DFT results

divanadium nitride [P-31m], gallium on the nitrogen site (Ga_N), the lowest of the inequivalent sites | r²SCAN (remark: not checked against measurements) | solution energy of Ga relative to bulk Ga and N2: 6.71 eV
single interstitial Si atom in a-Mo2C, relaxed from the largest voids, mean over sites | PBEsol on r²SCAN geometries (remark: not checked against measurements; a learned potential made the glass) | solution energy with bulk silicon as the reference state: 0.20 eV
AlOs [Pm-3m], zinc on the osmium site (Zn_Os) | RPBE on r²SCAN geometries (remark: not checked against measurements) | defect formation energy of dissolved Zn, chemical potentials fixed by bulk Zn and bulk Os: 0.38 eV
a-GeSe2, one HF molecule, at one cell's lowest site, centred 3.08 Å from the nearest atom of the undisturbed glass, closest contact H to Se 2.29 Å | rev-vdW-DF2 on r²SCAN+rVV10 geometries (remark: not checked against measurements; a learned potential made the glass) | solution energy E_sol (gas-phase reference, negative = bound): -0.42 eV
single interstitial Ni atom in a-Nb2O5, charge +3, Fermi level at mid-gap, mean over cells' lowest sites | r²SCAN (remark: not checked against measurements; a learned potential made the glass) | solution energy with bulk nickel as the reference state: -1.00 eV | solution energy relative to a free Ni atom: -5.59 eV
AlIr [Pm-3m], lithium on the iridium site (Li_Ir) | optB86b-vdW on r²SCAN geometries (remark: not checked against measurements; may not be converged with the cell's size) | defect formation energy of dissolved Li, chemical potentials fixed by bulk Li and bulk Ir: 0.50 eV
extra Co atom in amorphous SiOₓ with x = 1.75, charge +1, Fermi level at mid-gap, mean over cells' lowest sites | r²SCAN+rVV10 on r²SCAN geometries (remark: not checked against measurements; the glass is a bond-switching model) | solution energy with bulk cobalt as the reference state: 3.09 eV | solution energy relative to a free Co atom: -1.80 eV
dipalladium silicide [P-62m], copper on the silicon site (Cu_Si), the lowest of the inequivalent sites, rich limits set by the pure elements or spontaneous vacancies, ignoring other compounds | PBEsol on r²SCAN geometries (remark: not checked against measurements) | dissolution energy of Cu from bulk Cu (Pd-rich): -0.25 eV | dissolution energy of Cu from bulk Cu (Si-rich): 2.04 eV